GeNi2Pd2Si3 (Pm), biaxially strained by -0.5% in the (001) plane
functional: DFT (PBE)
average DOS within approximately ±0.2 eV of the Fermi level: 0.346 states/eV per atom
strain-induced change in total energy: 0.525 meV atom⁻¹
average of the two in-plane principal stresses (tension taken as positive): -1.067 GPa

Hf2NiRu (P4/mmm), biaxially strained by -1% in the (001) plane
functional: DFT (PBEsol)
remark: doubtful: the k-mesh, or the interpolation on it, may be too coarse
average DOS within approximately ±0.2 eV of the Fermi level: 0.699 states/eV per atom

Al2C2Hf3Ti (P3m1), biaxially strained by +1.5% in the (10-10) plane
functional: vdW-DF-C09
average DOS within approximately ±0.2 eV of the Fermi level: 0.324 states/eV per atom

MoTa (Cmmm)
functional: PBEsol+SOC
average DOS within approximately ±0.2 eV of the Fermi level: 0.704 states/eV per atom
mean magnitude of the group velocity on the Fermi surface: 6.585 10⁵ m/s

VSn2S4Se2 (P3m1)
functional: PBE+D3(BJ)
average DOS within approximately ±0.2 eV of the Fermi level: 0.300 states/eV per atom
DOS spin polarization near E_F: 80.12 %
maximum spin magnetic moment on a single atom: 1.112 μ_B

Ir5Ru (C2/m)
functional: rSCAN
average DOS within approximately ±0.2 eV of the Fermi level: 0.834 states/eV per atom

tungsten(VI) sulfide (WS3) (Pm-3m)
functional: GFN1-xTB (tight binding)
average DOS within approximately ±0.2 eV of the Fermi level: 0.406 states/eV per atom
mean magnitude of the group velocity on the Fermi surface: 2.751 10⁵ m/s
structural energy difference relative to the P4/nmm form: 23.10 meV atom⁻¹

1T-palladium ditelluride, under uniaxial strain of +2% in the [1-100] direction
functional: DFT (PBEsol)
average DOS within approximately ±0.2 eV of the Fermi level: 0.489 states/eV per atom
strain-induced change in total energy: 1.963 meV atom⁻¹
uniaxial stress (tension positive): 1.441 GPa

GaInNSb (P3m1), biaxially strained by -1% in the (0001) plane
functional: DFT (PBEsol)
average DOS within approximately ±0.2 eV of the Fermi level: 0.229 states/eV per atom
strain-induced change in total energy: 1.778 meV atom⁻¹
average of the two in-plane principal stresses (tension taken as positive): -1.258 GPa

TiWNi2Si4 (P2/m)
functional: DFT (PBEsol)
average DOS within approximately ±0.2 eV of the Fermi level: 0.464 states/eV per atom

rock-salt TaC (Fm-3m)
functional: DFT (PBEsol)
average DOS within approximately ±0.2 eV of the Fermi level: 0.312 states/eV per atom
mean magnitude of the group velocity on the Fermi surface: 9.622 10⁵ m/s

CrN2W (P6_3/mmc)
functional: DFT (PBEsol)
remark: doubtful
average DOS within approximately ±0.2 eV of the Fermi level: 0.603 states/eV per atom

InBe4Au3 (R3)
functional: DFT (PBE)
average DOS within approximately ±0.2 eV of the Fermi level: 0.233 states/eV per atom

hcp elemental iron, biaxially strained by +2.25% in the (10-10) plane
functional: DFT-LDA
remark: doubtful
average DOS within approximately ±0.2 eV of the Fermi level: 1.336 states/eV per atom
mean magnitude of the group velocity on the Fermi surface: 3.488 10⁵ m/s

Ge4SiSn3 (R3), biaxially strained by -1% in the (0001) plane
functional: r2SCAN meta-GGA
average DOS within approximately ±0.2 eV of the Fermi level: 0.284 states/eV per atom
strain-induced change in total energy: 1.801 meV atom⁻¹
average of the two in-plane principal stresses (tension taken as positive): -1.089 GPa

MoN2Nb (P-6m2)
functional: r2SCAN+rVV10
average DOS within approximately ±0.2 eV of the Fermi level: 0.477 states/eV per atom
mean magnitude of the group velocity on the Fermi surface: 3.777 10⁵ m/s